1. porous low-k organosilicate glass (SiCOH) with two methyl groups per three Si atoms (simulated as Si<sub>27</sub>C<sub>18</sub>O<sub>45</sub>H<sub>54</sub>), reaction Si-CH3 + NH3 → Si-NH2 + CH4 of one molecule with one Si-CH3 bond, at one 1.84 Å bond picked as typical, with the attacked Si bonded to 3 O and 1 C, and the leaving C to 3 H and 1 Si at angles of 111°, 111° and 112° to the bond: PBE0-D3(BJ) on r2SCAN+rVV10 geometries (remark: the same calculation in r2SCAN+rVV10 missed its lab check on reaction energies; the glass is a bond-switching model) E(reacted glass) + E(gas-phase by-product) − E(pristine glass) − E(gas-phase reactant) -0.61 eV
2. amorphous In-Ga oxide (In:Ga = 1:1), O atom (bonded to 3 In and 1 Ga; to 4 In and 1 Ga without the defect; 2.62 Å from the defect) at an O vacancy holding one H (charge +1; as H on metal; the missing O was bonded to 4 In; nearest metals In at 2.2 Å, In at 2.3 Å, In at 2.4 Å, In at 2.5 Å and In at 3.7 Å): r2SCAN (remark: not checked against measurements; a learned potential made the glass; without the cell's charged background, about 0.2 eV higher per unit of positive charge; with the core hole its sign may differ) ΔE<sub>B</sub>(O 1s, initial state) with respect to the pristine-film O average -0.31 eV, initial-state ΔBE(O 1s) vs. the same atom without the defect 0.02 eV
3. amorphous Ga-Zn-O with Ga:Zn = 5:1, O atom (of those within 4 Å) whose 1s level changes most at an O vacancy holding one H (charge -1; with two electrons trapped on metals): HSE06 ΔSCF on r2SCAN geometries (remark: not checked against measurements; a learned potential made the glass; without the cell's charged background, about 0.2 eV higher per unit of positive charge; most sites are probably less stable than at charge +1) O 1s core-level shift (CLS) averaged over 6 sites and referenced to the mean O binding energy in the defect-free film -0.47 eV, XPS binding-energy shift of O 1s from the oxygen average in the defect-free film (lowest value among 6 sites) -1.18 eV, O 1s core-level shift (CLS) from the mean O 1s BE of the defect-free film, maximum across 6 sites 0.28 eV
4. O vacancy decorated with 2 H atoms close to the a-Al<sub>2</sub>O<sub>3</sub>/bixbyite-In<sub>2</sub>O<sub>3</sub>(001) interface, 1.9 Å into the amorphous Al2O3 from interface 1: HSE06 (remark: one site in one model; includes a wider rearrangement of the stack; a lower structure may be missing; the passivant doesn't stay bonded at the defect; not checked against measurements) binding energy (positive if bound) relative to 2 separate atoms of interstitial H 4.9 Å into the amorphous Al2O3 (Fermi level at the VBM of bixbyite In2O3) -0.51 eV, binding energy (positive if bound) relative to 2 separate atoms of interstitial H 4.9 Å into the amorphous Al2O3 (Fermi level at mid-gap of bixbyite In2O3) -0.51 eV, binding energy (positive if bound) relative to 2 separate atoms of interstitial H 4.9 Å into the amorphous Al2O3 (Fermi level at the CBM of bixbyite In2O3) -0.51 eV
5. isolated Rh⁰–Lu⁰ atom pair, lowest electronic state found, relative to the separate atoms: scalar-relativistic LDA (remark: not checked against measurements) interaction energy at a separation of 0.8 Å 602.5 eV, interaction energy at a separation of 0.9 Å 349.8 eV, interaction energy at a separation of 1 Å 205.3 eV, interaction energy at a separation of 1.1 Å 121.3 eV, interaction energy at a separation of 1.2 Å 71.13 eV, interaction energy at a separation of 1.3 Å 40.39 eV
6. Si dangling bond (backed by two Ge and one Si) with added OH near the interface of HfO2/SiO2 on Si0.75Ge0.25(001) strained to Si, 0.6 Å into the Si0.75Ge0.25 from interface 4, the lower (001) face of Si0.75Ge0.25 against SiO2: HSE06 (remark: one site in one model; the site was built around H, so may be tight; a lower structure may be missing; not checked against measurements) E<sub>bind</sub> (>0 = bound) relative to free OH•, charge 0 before and after 4.20 eV, binding energy (positive if bound) relative to a free OH radical (Fermi level at the VBM of Si0.75Ge0.25) 4.20 eV, binding energy (positive if bound) relative to a free OH radical (Fermi level at mid-gap of Si0.75Ge0.25) 4.20 eV, binding energy (positive if bound) relative to a free OH radical (Fermi level at the CBM of Si0.75Ge0.25) 3.77 eV
7. reaction RhCp(CO)2* → Rh(CO)2* + (Cp)* on Rh(211): r2SCAN+rVV10//rev-vdW-DF2 (remark: the same calculation in rev-vdW-DF2 missed its lab check; it probably has a faster way to split; no saddle was found on the path; the slab's lower magnetic state isn't used) maximum energy along the proposed reaction path, relative to the gas-phase reactant -5.01 eV
8. cubic AlRu [Pm-3m], [011]-oriented step edge on the aluminum-terminated (100) face, unreconstructed, one layer high, from the vicinal (5 -1 1) surface with terraces 10.5 Å wide, third lowest-energy edge termination in PBEsol at midway chemical potentials, whose least coordinated atom is Al with 7 neighbours, with 1 fewer Al atom per period than the crystal and its terraces would have, mean over the Al atoms with 9 neighbours within 3.09 Å: PBEsol atomic shift from the bulk-truncated position perpendicular to the vicinal plane (positive toward the vacuum) -0.17 Å, average bond length change relative to bulk -2.4 %
9. gaseous WF5(NH2), name: amidopentafluorotungsten: ωB97M-V//ωB97X-D3(BJ) W 5d character of the added electron's orbital in the geometry-optimised anion 69 %, F 2p character of the added electron's orbital in the geometry-optimised anion 22 %, weight of the relaxed anion's excess-electron orbital outside the span of the occupied free-atom shells 6 %, root-mean-square (RMS) radius of the orbital occupied by the extra electron in the geometry-optimized anion 1.4 Å
10. low-density amorphous structure of InGaZnO<sub>4</sub> at 5.53 grams per cubic centimetre, Zn atom (bonded to 5 O at 1.92 to 2.30 Å), defect-free, quenched sample 5: r2SCAN (remark: such values missed their lab check; a learned potential made the glass) C_Q (e²qQ/h) of ⁶⁷Zn 16.5 MHz, quadrupolar asymmetry 0.40
11. OH-terminated amorphous HfO<sub>2</sub> (6.7 OH nm⁻²), reaction Ru(tmm)(CO)3 → Ru(tmm)(CO)2* + CO (Ru(tmm)(CO)3 = tricarbonyl(trimethylenemethane)ruthenium) at a full inhibitor layer of bis(dimethylamino)dimethylsilane (bound by SiMe2(NMe2)2 + H* → SiC4H12N* + C2H7N; 1.7 per nm²), less one molecule per cell,, 1.19 nm² cell: r2SCAN+rVV10 (remark: not checked against measurements; a spectator ligand has slipped on or left its metal; one patch of a glass that a learned potential made) transition-state energy referenced to the reactants at infinite separation 0.81 eV, activation energy E<sub>a</sub> referenced to the adsorbed state 1.73 eV, inhibitor-induced shift in transition-state energy (inhibited minus uninhibited surface, each at its best site) 0.10 eV
12. gas-phase reaction ReCp(CO)2(N2) → ReCp(CO)2 + N2: ωB97M(2)//PBE0-D3(BJ) (remark: not checked against measurements) BDE_298 151.5 kJ/mol
13. CH<sub>3</sub>N_ads → CH<sub>3</sub>_ads + N_ads on aluminum-terminated theta-phase CuAl<sub>2</sub>(001): r2SCAN+rVV10//rev-vdW-DF2 (remark: not checked against measurements) ΔE<sub>rxn</sub> (species adsorbed separately) -0.06 eV
14. isolated B⁰–Xe⁰ atom pair, lowest electronic state found, relative to the separate atoms: scalar-relativistic Hartree-Fock (remark: not checked against measurements) interaction energy at a separation of 0.45 Å 820.6 eV, interaction energy at a separation of 0.5 Å 622.8 eV, interaction energy at a separation of 0.6 Å 368.3 eV, interaction energy at a separation of 0.7 Å 228.4 eV, interaction energy at a separation of 0.8 Å 149.2 eV, interaction energy at a separation of 0.9 Å 101.3 eV
15. the reaction SiH2CH3* → SiHCH3* + H* on Ni/Si-terminated NiSi(111): optB88-vdW//rev-vdW-DF2 (remark: not checked against measurements) ΔE<sub>rxn</sub> (species adsorbed separately) -0.41 eV
16. atomic oxygen adsorbed as a layer on Si-terminated NiSi<sub>2</sub>(111), 1.15 nm² cell: r2SCAN+rVV10//rev-vdW-DF2 (remark: not checked against measurements; the surface itself rearranges; lies above a mixture of thinner and denser layers in rev-vdW-DF2) ΔE<sub>f</sub> per adsorbate at 5.2 nm^-2 vs. O<sub>2</sub>(g), mean -2.70 eV, ΔE<sub>f</sub> per adsorbate at 7.8 nm^-2 vs. O<sub>2</sub>(g), mean -2.89 eV
17. gas-phase silylation reaction CuCl + SiH<sub>2</sub>Cl<sub>2</sub> → Cu(SiHCl<sub>2</sub>) + HCl: PBE0-D3(BJ)//ωB97X-D3(BJ) (remark: not checked against measurements) heat of reaction ΔH at 298 K 48.5 kJ/mol
18. beta-Ga<sub>2</sub>O<sub>3</sub> [C2/m], Si<sub>Ga</sub> defect, charge +1, on the Ga site with 4 O at 1.84 to 1.87 Å, atom: O with 1 Si at 1.66 Å and 1 Ga at 2.07 Å, 1.7 Å from the defect: r2SCAN ΔSCF (remark: such values missed their lab check) O 1s core-level shift relative to the same site in the perfect crystal 0.71 eV, O 1s binding energy minus its site-averaged value in the defect-free lattice 0.81 eV, initial-state contribution to the O 1s core-level shift relative to the same site in the perfect crystal 0.40 eV, final-state contribution to the O 1s core-level shift relative to the same site in the perfect crystal 0.31 eV
19. amorphous SiO2 with 4.1 OH per nm², reaction O-H* + Ru(EtCp)2 → O-Ru(EtCp)* + EtCpH (Ru(EtCp)2 = bis(ethylcyclopentadienyl)ruthenium) at a full inhibitor layer of acetylacetone (enol) (bound by Hacac → C5H7O2* + H*; 0.7 per nm²), 1.45 nm² cell, gas at 10 Pa: transition-state theory on HSE06-D3(BJ)//r2SCAN+rVV10 (remark: not checked against measurements; one patch of a glass that a learned potential made; the slab has a lower form; with estimated vibrations) activation energy of the reaction from the adsorbed state, from the local Arrhenius slope at 250 °C 2.15 eV, log10 of the rate constant from the adsorbed state in s⁻¹ at 250 °C -9.6, decadic logarithm of the reverse reaction rate constant, k in s⁻¹, at 250 °C 2.7, E<sub>a</sub>,des of the gaseous product at 250 °C (Arrhenius) 1.85 eV, log10(k<sub>des</sub>/s⁻¹) of the gaseous product at 250 °C -0.1, log10 of the gross forward rate per site in s⁻¹ at 250 °C, not corrected for the reverse reaction -13.8
20. atomic nitrogen adsorbed as a layer on Si-terminated TaSi<sub>2</sub>(10-12), 1.53 nm² cell: RPBE//rev-vdW-DF2 (remark: not checked against measurements; the surface itself rearranges; at best metastable in rev-vdW-DF2; lies above a mixture of thinner and denser layers in rev-vdW-DF2; may be far too high, as forms that rebuild the surface were set aside) ΔE<sub>f</sub> per adsorbate at 11.1 nm^-2 vs. N<sub>2</sub>(g), mean -0.39 eV, ΔE<sub>f</sub> per adsorbate at 13.8 nm^-2 vs. N<sub>2</sub>(g), mean -0.25 eV
21. amorphous In-Ga-Zn oxide (In:Ga:Zn = 5:1:6), Ga atom (bonded to 4 O; 3.99 Å from the defect) at an O vacancy (charge +2; the missing O was bonded to 2 In and 2 Zn; nearest metals Zn at 1.9 Å, In at 2.2 Å, In at 2.3 Å, Zn at 2.6 Å and Ga at 3.2 Å): r2SCAN (remark: not checked against measurements; a learned potential made the glass; without the cell's charged background, about 0.2 eV higher per unit of positive charge; with the core hole its sign may differ) ΔE<sub>B</sub>(Ga 1s, initial state) with respect to the pristine-film Ga average 0.15 eV, initial-state ΔBE(Ga 1s) vs. the same atom without the defect -0.05 eV
22. one adsorbed Cu atom at a B-type step (triangular microfacet) of Cu(111) with an alternating Cu–Ge step edge: PBEsol (remark: the added element's arrangement is assumed) energy at the lower step edge relative to the terrace -0.587 eV
23. [CrF<sub>3</sub>(H<sub>2</sub>O)<sub>2</sub>]⁻(aq), square pyramidal, quintet: ωB97M-V/SMD//B3LYP-D4 with 12 explicit outer waters combined IAO charge of all outer-sphere H2O molecules -0.27 e
24. gaseous Ru(CO)4(NMe3), name: tetracarbonyl(trimethylamine)ruthenium: ωB97M-V//ωB97X-D3(BJ) C 2p AO contribution to the excess-electron MO (fragmented anion) 42 %, Ru 4d AO contribution to the excess-electron MO (fragmented anion) 19 %, O 2p AO contribution to the excess-electron MO (fragmented anion) 19 %, C 2s AO contribution to the excess-electron MO (fragmented anion) 9 %, proportion of the fragmented anion's extra-electron orbital not accounted for by shells occupied in the isolated atoms 8 %, RMS orbital radius r<sub>rms</sub> of the additional electron in the fragmented negative ion 2.2 Å